When cubic Ru₂NbIn (Fm3̄m) (temperature: 300) is calculated with Boltzmann equation in PET-MAD, on a structure that the potential relaxed and DFT didn't (remark: without scattering by electrons), the mean lattice thermal conductivity κL at 300 K (BTE, machine learning potential) is 18.58 W/mK, the maximum directional lattice thermal conductivity κ_lat at T = 300 K (BTE with MLIP force constants) is 18.58 W/mK, the Boltzmann-transport lattice thermal conductivity κl along the poorest-conducting direction at 300 K from a machine-learned force field is 18.58 W/mK, the κL,max/κL,min at 300 K (MLIP, BTE) is 1.00, the mean lattice contribution to the thermal conductivity at 300 K with all elements monoisotopic (Boltzmann equation, machine-learnt potential) is 20.87 W/mK and the BTE-calculated a-axis lattice thermal conductivity κL at T = 300 K using a machine learning potential (MLP) is 18.58 W/mK. When orthorhombic CdTeO₃ (Pnma) (temperature: 300) is calculated with Boltzmann equation in PET-MAD, on a structure that the potential relaxed and DFT didn't, the mean lattice thermal conductivity κL at 300 K (BTE, machine learning potential) is 0.83 W/mK, the maximum directional lattice thermal conductivity κ_lat at T = 300 K (BTE with MLIP force constants) is 1.01 W/mK, the Boltzmann-transport lattice thermal conductivity κl along the poorest-conducting direction at 300 K from a machine-learned force field is 0.70 W/mK, the κL,max/κL,min at 300 K (MLIP, BTE) is 1.43, the mean lattice contribution to the thermal conductivity at 300 K with all elements monoisotopic (Boltzmann equation, machine-learnt potential) is 0.83 W/mK and the mean relative phonon linewidth at 300 K (BTE, machine-learning potential) is 6.84 %. When cubic Rb₂LiBiO₃ (P2₁3) (temperature: 300) is calculated with Boltzmann equation in PET-MAD, on a structure that the potential relaxed and DFT didn't, the mean lattice thermal conductivity κL at 300 K (BTE, machine learning potential) is 1.15 W/mK, the maximum directional lattice thermal conductivity κ_lat at T = 300 K (BTE with MLIP force constants) is 1.15 W/mK, the Boltzmann-transport lattice thermal conductivity κl along the poorest-conducting direction at 300 K from a machine-learned force field is 1.15 W/mK, the κL,max/κL,min at 300 K (MLIP, BTE) is 1.00, the mean lattice contribution to the thermal conductivity at 300 K with all elements monoisotopic (Boltzmann equation, machine-learnt potential) is 1.15 W/mK and the mean relative phonon linewidth at 300 K (BTE, machine-learning potential) is 4.30 %. We ran Boltzmann equation in PET-MAD, on a structure that the potential relaxed and DFT didn't on tetragonal CsMgP (P4/nmm) (temperature: 300) and found that its mean lattice thermal conductivity κL at 300 K (BTE, machine learning potential) is 3.49 W/mK, its maximum directional lattice thermal conductivity κ_lat at T = 300 K (BTE with MLIP force constants) is 4.63 W/mK, its Boltzmann-transport lattice thermal conductivity κl along the poorest-conducting direction at 300 K from a machine-learned force field is 1.20 W/mK, its κL,max/κL,min at 300 K (MLIP, BTE) is 3.87, its mean lattice contribution to the thermal conductivity at 300 K with all elements monoisotopic (Boltzmann equation, machine-learnt potential) is 3.53 W/mK and its mean relative phonon linewidth at 300 K (BTE, machine-learning potential) is 1.65 %. We ran Boltzmann equation in PET-MAD, on a structure that the potential relaxed and DFT didn't on tetragonal Be₃TeSe₂ (I4̄m2) (temperature: 300, grain: 20) and found that its mean lattice thermal conductivity κL at 300 K (BTE, machine learning potential) is 47.69 W/mK, its maximum directional lattice thermal conductivity κ_lat at T = 300 K (BTE with MLIP force constants) is 55.21 W/mK, its Boltzmann-transport lattice thermal conductivity κl along the poorest-conducting direction at 300 K from a machine-learned force field is 32.65 W/mK, its κL,max/κL,min at 300 K (MLIP, BTE) is 1.69, its mean lattice contribution to the thermal conductivity at 300 K with all elements monoisotopic (Boltzmann equation, machine-learnt potential) is 73.93 W/mK and its mean relative phonon linewidth at 300 K (BTE, machine-learning potential) is 0.31 %. We ran Boltzmann equation in PET-MAD, on a structure that the potential relaxed and DFT didn't on orthorhombic PdSeS (Pca2₁) (temperature: 300) and found that its mean lattice thermal conductivity κL at 300 K (BTE, machine learning potential) is 6.38 W/mK, its maximum directional lattice thermal conductivity κ_lat at T = 300 K (BTE with MLIP force constants) is 9.99 W/mK, its Boltzmann-transport lattice thermal conductivity κl along the poorest-conducting direction at 300 K from a machine-learned force field is 0.41 W/mK, its κL,max/κL,min at 300 K (MLIP, BTE) is 24.55, its mean lattice contribution to the thermal conductivity at 300 K with all elements monoisotopic (Boltzmann equation, machine-learnt potential) is 6.57 W/mK and its mean relative phonon linewidth at 300 K (BTE, machine-learning potential) is 0.93 %. When cubic ZnF₂ (Pa3̄) (temperature: 300) is calculated with Boltzmann equation in PET-MAD, on a structure that the potential relaxed and DFT didn't, the mean lattice thermal conductivity κL at 300 K (BTE, machine learning potential) is 4.65 W/mK, the maximum directional lattice thermal conductivity κ_lat at T = 300 K (BTE with MLIP force constants) is 4.65 W/mK, the Boltzmann-transport lattice thermal conductivity κl along the poorest-conducting direction at 300 K from a machine-learned force field is 4.65 W/mK, the κL,max/κL,min at 300 K (MLIP, BTE) is 1.00, the mean lattice contribution to the thermal conductivity at 300 K with all elements monoisotopic (Boltzmann equation, machine-learnt potential) is 4.69 W/mK and the mean relative phonon linewidth at 300 K (BTE, machine-learning potential) is 4.15 %. When Sr3Cu4O8 (P21/c) (temperature: 300) is calculated with Boltzmann equation in PET-OMat, on a structure that the potential relaxed and DFT didn't (remark: without scattering by spins), the mean lattice thermal conductivity κL at 300 K (BTE, machine learning potential) is 2.57 W/mK, the maximum directional lattice thermal conductivity κ_lat at T = 300 K (BTE with MLIP force constants) is 3.92 W/mK, the Boltzmann-transport lattice thermal conductivity κl along the poorest-conducting direction at 300 K from a machine-learned force field is 1.48 W/mK, the κL,max/κL,min at 300 K (MLIP, BTE) is 2.65, the mean lattice contribution to the thermal conductivity at 300 K with all elements monoisotopic (Boltzmann equation, machine-learnt potential) is 2.58 W/mK and the BTE-calculated a-axis lattice thermal conductivity κL at T = 300 K using a machine learning potential (MLP) is 2.79 W/mK.